r2SCAN meta-GGA run on gallium monoarsenide, O_As-O_As complex, charge +2, C2v symmetry, local vibrational mode: the 4th highest of 6, shared by the defect's O and O finished: harmonic wavenumber = 385 cm-1, harmonic wavenumber (¹⁸O in place of ¹⁶O at both of the defect's O) = 364 cm-1
r2SCAN meta-GGA run on gallium mononitride, F_i-Be_Ga complex, charge 0, C1 symmetry, local vibrational mode: the 5th highest of 5, in a phonon gap (remark: its lab check passed, but had no case like this) finished: harmonic wavenumber = 355 cm-1, harmonic wavenumber (¹⁵N in place of ¹⁴N at an N 1.53 Å from the defect's F) = 353 cm-1
r2SCAN meta-GGA run on hafnium(IV) oxide (Pca21), O_i-O_i complex, charge 0, at a 3-fold site of O, C1 symmetry, local vibrational mode: the 2nd highest of 2, mainly a stretch of O-O (remark: its lab check passed, but had no case like this) finished: harmonic wavenumber = 927 cm-1, harmonic wavenumber (¹⁸O in place of ¹⁶O at both of the defect's O) = 906 cm-1, harmonic wavenumber (¹⁸O in place of ¹⁶O at an O 1.46 Å from the defect's O) = 899 cm-1
r2SCAN+rVV10 run on hydroxyl-covered (0001) face of alpha-Al2O3 with 15.3 bridged OH groups/nm², band of the bend of CH bonded to two C and Ru (mixed with the C-C stretch of CH bonded to two C and Ru; the highest in wavenumber of 5 such; 2 modes per cell) at the reacting site after the step O-H* + RuCp2 → O-Ru(C5H5)* + CpH, computational cell 1.4 nm² in area (remark: such values missed their lab check in r2SCAN+rVV10; the product may have lower forms) finished: harmonic wavenumber (intensity-weighted mean) = 1411 cm-1, harmonic wavenumber with D in place of H = 1292 cm-1
r2SCAN+rVV10 run on pristine Ru(0001), band of the antisymmetric Mo-Cl stretch of Cl bonded to Mo and Ru (one mode per cell) at the reacting site after the step MoCl4* → MoCl3* + Cl* (earlier: MoCl5 dissociates at its bond to Cl), computational cell 1.0 nm² in area (remark: such values missed their lab check in r2SCAN+rVV10; the product may have lower forms) finished: harmonic wavenumber = 319 cm-1
r2SCAN+rVV10 run on hydroxylated α-cristobalite SiO2(101) (single silanols, 4.9 OH/nm²), band of the antisymmetric Si-O stretch of O bonded to Ru and two Si (one mode per cell) at the reacting site after the step O-Ru(C5H5)* + H2O → O-Ru(OH)* + CpH (earlier: RuCp2 binds at O-H and loses Cp as CpH), computational cell 1.6 nm² in area (remark: such values missed their lab check in r2SCAN+rVV10; the product may have lower forms) finished: harmonic wavenumber = 1025 cm-1, harmonic wavenumber with D in place of H = 1025 cm-1
r2SCAN+rVV10 run on bare a-InGaZnO4, band of the rock of CH3 bonded to Ga (mixed with the rock of CH3 bonded to Al; 2 modes per cell) at the reacting site before the step AlMe2* → AlMe* + Me* (earlier: AlMe3 monomer dissociates at its bond to Me), computational cell 1.2 nm² in area (remark: such values missed their lab check in r2SCAN+rVV10; one small patch, and a learned potential made the glass) finished: harmonic wavenumber (intensity-weighted mean) = 750 cm-1, harmonic wavenumber with D in place of H = 573 cm-1
r2SCAN+rVV10 run on pristine Mo(110), band of the C-H stretch of CH2 bonded to C and three Mo (the higher in wavenumber of 2 such; one mode per cell) at the reacting site after the step Et* → CH2=CH2* + H* (earlier: Et is adsorbed alone), computational cell 1.1 nm² in area (remark: such values missed their lab check in r2SCAN+rVV10; the product may have lower forms) finished: harmonic wavenumber = 3012 cm-1, anharmonic wavenumber (Morse estimate) = 2874 cm-1, harmonic wavenumber with D in place of H = 2213 cm-1
rev-vdW-DF2 run on Ir(111), with a quarter layer of O in fcc hollows (2×2), band of the bend of CH bonded to two C and Ru (mixed with the twist of CH2 bonded to two C; C-C stretch of CH bonded to two C and Ru; the 3rd highest in wavenumber of 6 such; 5 modes per cell) at the reacting site after the step Ru(EtCp)2 → C14H17Ru* + H* (Ru(EtCp)2 dissociates at a C-H bond of an ethyl's CH3), 1.0 nm² cell (remark: such values missed their lab check in r2SCAN+rVV10; the product may have lower forms) finished: harmonic wavenumber (intensity-weighted mean) = 1214 cm-1
PBEsol at r2SCAN's lattice run on A-lanthanum sesquioxide, N_O, charge +4, at a 4-fold site of O, C1 but nearly Cs symmetry, local vibrational mode: the 3rd highest of 3, mostly of atoms other than the defect's N (remark: its lab check passed, but had no case like this) finished: harmonic wavenumber = 638 cm-1
DFT (PBEsol) run on pristine Cu(110), band of the rock of CH3 bonded to N (the 3rd highest in wavenumber of 4 such; one mode per cell) at the reacting site after the step SiMe3(NMe2) → SiMe3* + NMe2*, computational cell 1.1 nm² in area (remark: such values missed their lab check in r2SCAN+rVV10; the product may have lower forms) finished: harmonic wavenumber = 1051 cm-1
r2SCAN+rVV10 run on β-Si3N4(0001) with 6.0 NH2 and 6.0 NH per nm², band of the C-H stretch of CH bonded to two C and Ru (the higher in wavenumber of 2 such; 2 modes per cell) at the reacting site after the step Ru(chd)(CO)3 → Ru(chd)(CO)2* + CO (chd = 1,3-cyclohexadiene), 1.5 nm² cell (remark: such values missed their lab check in r2SCAN+rVV10; the product may have lower forms) finished: harmonic wavenumber (intensity-weighted mean) = 3170 cm-1, anharmonic wavenumber (Morse estimate) = 3041 cm-1, harmonic wavenumber with D in place of H = 2349 cm-1
r2SCAN meta-GGA run on zinc-blende ZnSe (F-43m), In on Zn's site next to Li on Zn's site, charge 0, Cs symmetry, local vibrational mode: the highest of 3 finished: harmonic wavenumber = 403 cm-1, harmonic wavenumber (64-site cell, one k-point) = 405 cm-1, harmonic wavenumber (⁶Li in place of ⁷Li at the defect's Li) = 434 cm-1
RPBE run on molybdenite (moly disulfide) (P63/mmc), Ti_Mo-C_S complex, 2H polytype, at the measured lattice, charge 0, Cs symmetry, local vibrational mode: the highest of 3 finished: harmonic wavenumber = 653 cm-1
r2SCAN+rVV10 run on otherwise H-terminated Si(111), band of the wag of SiH2 bonded to two Si (one mode per cell) at the reacting site after the step Si2H6(g) → Si2H5* + H* (at two neighbouring top atoms (bare Si and bare Si)), computational cell 1.2 nm² in area (remark: the product may have lower forms) finished: harmonic wavenumber = 706 cm-1, harmonic wavenumber with D in place of H = 547 cm-1
HSE06 at r2SCAN's lattice run on 4H-carborundum, V_C-Al_Si complex, 4H polytype, charge -1, Cs symmetry, local vibrational mode: the only one, mostly of atoms other than the defect's Al, in a phonon gap (remark: its lab check passed, but had no case like this; the ground state's spin is unsure) finished: harmonic wavenumber = 694 cm-1